formula, case, theory, remark, relative energy with respect to the wurtzite phase [meV per formula unit]
"layered hexagonal GaN doped with 25 cat% Lu, held flat", "stress-free, one quasi-random Ga36Lu12N48 cell", DFT-PBEsol, not checked against measurements, 275.8